wurtzite aluminum nitride (P6$_{3}$mc), Ga$_{\mathrm{Al}}$–Zr$_{\mathrm{Al}}$ complex, charge 0, spin 1/2, about Cs symmetry, nucleus: N with 3 Al at 1.85 to 1.87 Å and 1 Zr at 2.14 Å, 2.14 Å from the atom with the most spin
functional: r2SCAN on HSE06 geometries
remark: in a test radical the isotropic part was over 25% off the all-electron value
¹⁴N isotropic hyperfine coupling constant: 1.71 MHz
¹⁴N anisotropic hyperfine constant b (A∥ = a + 2b): 1.90 MHz

hexagonal boron nitride, C$_{\mathrm{B}}$–Mg$_{\mathrm{B}}$ complex, at the measured lattice, charge +1, spin 1/2, about C1 symmetry, nucleus: N with 3 B at 1.44 to 1.45 Å, 2.41 Å from the atom with the most spin
functional: HSE06
¹⁴N isotropic hyperfine coupling constant: 6.85 MHz
¹⁴N anisotropic hyperfine constant b (A∥ = a + 2b): 2.22 MHz
¹⁴N NQCC: 0.20 MHz
quadrupolar asymmetry parameter η$_{Q}$: 0.87
spin density integrated over the atom's Voronoi cell: 0.035 electrons
s-projected spin magnetization within the atom's PAW sphere: 0.003 electrons

wurtzite GaN (P63mc), Sc on Ga's site next to a vacancy of Ga, charge -2, spin 1/2, about C1 symmetry, nucleus: N with 4 Ga at 1.95 to 1.96 Å, 2.97 Å from the atom with the most spin, the higher in isotropic coupling's size of 2 such
functional: r2SCAN on HSE06 geometries
remark: in a test radical the isotropic part was over 25% off the all-electron value
¹⁴N isotropic hyperfine coupling constant: 5.29 MHz
¹⁴N anisotropic hyperfine constant b (A∥ = a + 2b): 2.19 MHz